DFT results

Tl3I2Br (P-6m2) by DFT-PBE → bulk modulus B0 14 GPa
PtCuAl2 (Cm) by SevenNet-0 (machine-learned potential) → bulk modulus B0 136 GPa
Co3IrSi4 (R3) by PET-OMat-S (machine-learned potential) → bulk modulus B0 220 GPa
La2RuAlO6 (P4/mmm) by PET-OMat-S (machine-learned potential) → bulk modulus B0 186 GPa
Al3 Ni4 Sn1 (#229) by PET-OMat-S (machine-learned potential) → bulk modulus B0 149 GPa
Pb4 S1 Se1 Te2 (#12) by PET-OMAD-S (machine-learned potential) → bulk modulus B0 47 GPa
Hg1 Pb1 Pt10 Si2 (#47) by PET-OMat-S (machine-learned potential) → bulk modulus B0 180 GPa
C1 Nb1 Ta1 (#164) by MACE-MPA-0 (machine-learned potential) → bulk modulus B0 260 GPa